Calculations on AgBe3AlO5 (space group P-3m1) with hybrid DFT (HSE06) yield a computed smallest direct gap of 4.11 eV. Calculations on Ca2FePdH6 (space group No. 225) with hybrid DFT (HSE06) yield a computed smallest direct gap of 2.22 eV. With hybrid DFT (HSE06), we obtain for ZnGaAlGeN4 (space group No. 7) a computed smallest direct gap of 3.72 eV, a density of 5.44 g cm⁻³ and a formation energy ΔEcp relative to the most competing phases of 4 meV atom⁻¹. Calculations on Li2Sr2Ca2Ge2Te4Se3 (space group Cm) with hybrid DFT (HSE06) yield a computed smallest direct gap of 1.70 eV and a computed band gap with SOC of 1.58 eV.